## Cd2Co3O8 [No. 2]
r2SCAN+U results
Bader partial charge averaged over Cd sites: 1.40 e
Bader partial charge averaged over Co sites: 1.67 e
Bader partial charge averaged over O sites: -0.98 e

## Y4InCBi [No. 63]
DFT (r2SCAN) results
Bader partial charge averaged over Y sites: 1.62 e
Bader partial charge averaged over In sites: -2.23 e
Bader partial charge averaged over C sites: -2.32 e
Bader partial charge averaged over Bi sites: -1.91 e

## Fe7Ga [No. 139]
DFT (r2SCAN) results
Bader partial charge averaged over Fe sites: 0.01 e
Bader partial charge averaged over Ga sites: -0.09 e

## C22H22CoN8O6S2 [No. 2]
r2SCAN+rVV10 results
Bader partial charge averaged over Co sites: 1.41 e
Bader partial charge averaged over C sites: 0.31 e
Bader partial charge averaged over O sites: -1.41 e
Bader partial charge averaged over N sites: -1.33 e
Bader partial charge averaged over H sites: 0.19 e
Bader partial charge averaged over S sites: 3.40 e

## Sc5ZrSn3 [No. 193]
DFT (r2SCAN) results
Bader partial charge averaged over Sc sites: 1.20 e
Bader partial charge averaged over Zr sites: 0.55 e
Bader partial charge averaged over Sn sites: -2.18 e

## Ca2PtCu3Sn4 [No. 115]
DFT (r2SCAN) results
Bader partial charge averaged over Ca sites: 1.44 e
Bader partial charge averaged over Pt sites: -1.28 e
Bader partial charge averaged over Cu sites: -0.41 e
Bader partial charge averaged over Sn sites: -0.09 e

## La2Ir3Sn [No. 166]
DFT (r2SCAN) results
Bader partial charge averaged over La sites: 1.44 e
Bader partial charge averaged over Ir sites: -1.08 e
Bader partial charge averaged over Sn sites: 0.36 e

## TiTa2Ru3 [No. 123]
DFT (r2SCAN) results
Bader partial charge averaged over Ti sites: 1.45 e
Bader partial charge averaged over Ta sites: 1.19 e
Bader partial charge averaged over Ru sites: -1.27 e